DFT results

Task: estimate the r2SCAN+rVV10 result for the band of the C-C stretch of CH2 bonded to C and Si (mixed with the C-C stretch of CH3 bonded to C; skeletal bend at Si bonded to C and three O; the higher in wavenumber of 2 such; one mode per cell) at the reacting site after the step O-H* + Si(nPr)(OMe)3 → O-Si(nPr)(OMe)2* + MeOH on α-cristobalite SiO2(101) with 4.9 single silanols per nm² (1.6 nm² cell) (remark: not checked against measurements; the product may have lower forms).
Answer: IR intensity per cell from the dynamic dipole normal to the surface 0.8 km/mol

Task: estimate the HSE06 on r2SCAN geometries result for an In atom (neighbours O at 2.10, 2.21, 2.27, 2.27, 2.27 and 2.43 Å; H at 2.31 Å; nearest metal Zn at 3.01 Å; 2.31 Å from the defect) at an O vacancy holding one H (charge 0; as H on metal; the missing O was bonded to 2 In and 1 Zn; nearest metals In at 1.8 Å, In at 1.9 Å, Zn at 2.2 Å, Zn at 2.5 Å and In at 3.5 Å) in low-density a-InGaZnO4 model with ρ = 5.24 g·cm⁻³ (remark: not checked against measurements; a learned potential made the glass; this method's Ga and In couplings were 30 to 70% too small in two measured radicals; the isotropic part lacks core polarization; this form is never the stable one in HSE06).
Answer: a_iso(¹¹⁵In) 164 MHz, principal hyperfine parameter Aii of ¹¹⁵In (smallest in magnitude) 161 MHz, ¹¹⁵In hyperfine coupling tensor principal component (intermediate in magnitude) 161 MHz and largest-magnitude eigenvalue of the In-115 hyperfine matrix 171 MHz

Q: What does rev-vdW-DF2 give for an ordered monolayer of the carboxylic acid C7H6O2 (R-COOH → RCOO* + H*, R = phenyl, H* on a surface anion) on bare m-HfO2(001) surface (packing density 3.79 molecules/nm², 2 per supercell) (remark: not checked against measurements; includes a rearrangement of the surface)?
A: The grafting energy per molecule from the vapour onto the ungrafted surface (favourable when negative) is -2.69 eV and the reaction energy per unit area relative to the uncoated surface and gas-phase molecules (negative = favorable) is -10.2 eV/nm².

Q: What does DD-PBE0 on HSE06 geometries give for substitutional Zn neighboring a Cu interstitial defect (Zn_Si–Cu_i) in diamond cubic Si (charge +1, spin 1, about C3v symmetry, nucleus: Zn with 4 Si at 2.27 to 2.56 Å and 1 Cu at 2.34 Å, part of the defect, 2.55 Å from the atom with the most spin) (remark: the ground state is unsure; probably depends on the cell's size; rough, as it's sensitive to the k-mesh; the isotropic part lacks core polarization)?
A: The ⁶⁷Zn Fermi contact parameter a is -5.05 MHz and the b(⁶⁷Zn) (hyperfine convention A∥ = a + 2b) is -2.99 MHz.

Task: estimate the r2SCAN+rVV10 result for initially clean Mo(110) after adsorption of 1.2 S atoms per nm² (cell area 0.84 nm²).
Answer: average Bader charge, before surface modification, on surface Mo atoms that receive 1 added S -0.07 e, mean Bader charge of surface Mo bonded to 1 added S, after modification 0.15 e, dbb(Mo–Mo), mean over intact back bonds, before modification, surface Mo bonded to 1 added S 2.695 Å and mean bond distance from surface Mo carrying 1 added S to its back-bonded Mo neighbors, intact bonds, after modification 2.716 Å

Q: What does rev-vdW-DF2 give for CH2C(O)O* on Ru(0001) (remark: this method missed its lab check)?
A: The formation energy taking CH4(g), H2O(g) and H2(g) as reference states is 1.60 eV.